* Ba2Ga3InMg4 (space group P-4m2, tetragonal), Tl_In defect, on 1 of 4 sublattice sites: r²SCAN near-Fermi-level density of states (DOS, window half-width ≈ 0.4 eV) 0.590 states/eV per atom
* S3Se5TaW3 (space group Pm, monoclinic), Se_S⁰ defect (site 1 of 3), cell size N_atoms = 24: HSE06+D3(BJ) near-Fermi-level density of states (DOS, window half-width ≈ 0.4 eV) 0.213 states/eV per atom
* As2Be25Te27 (space group Imm2, orthorhombic), pair arrangement: intermediate: OFR2 (remark: doubtful: it includes the strain energy of another functional's geometry) pair association energy (negative favors association) -0.215 eV
* As2Mg2Y (space group P-3m1, trigonal), (10-11) face, 13.1-Å-thick slab: BEEF-vdW (remark: doubtful: it includes the strain energy of another functional's geometry) surface energy 0.64 J/m2
* AgCu2F8La (space group C2, monoclinic): HSE (remark: doubtful: the cells may be in different spin or electronic states, so their differences needn't come from the stated change) theoretical largest eigenvalue gap in the neighborhood of the Fermi level 3.587 eV
* La2Se3 (space group P21/m, monoclinic), Te_Se defect (4-fold site), on 1 of 24 sublattice sites: GGA-PBEsol substitutional energy 0.90 eV
* C3Si5 (space group P3m1, trigonal), C_Si⁰ defect (site 5 of 5), cell size N_atoms = 32: r²SCAN average outward breathing displacement of the defect's nearest neighbours -0.199 Å, largest displacement magnitude among host-lattice atoms 0.288 Å
* Ge4Si3Sn5 (space group Cm, monoclinic), Va_Si⁰ defect (next to 3 Ge and 1 Si), 36-site supercell, all Δμ = 0 relative to the elemental phases: optB88-vdW (remark: doubtful: it includes the strain energy of another functional's geometry) E_form -0.53 eV
* Al2MnNi5 (space group I4/mmm, tetragonal): r²SCAN magnetization M 0.60 Bohr magnetons per atom
* BGaP2 (space group P3m1, trigonal), (11-20) face, 3.5-Å-thick slab: r²SCAN surface energy 0.44 J/m2
* TiRu5Si4 (space group P4/mmm), (101) surface, 8.6 Å film: GGA-PBEsol E_vac − EF 4.42 eV
* F4Fr5H (space group I4/m, tetragonal): HSE theoretical bandgap energy 3.77 eV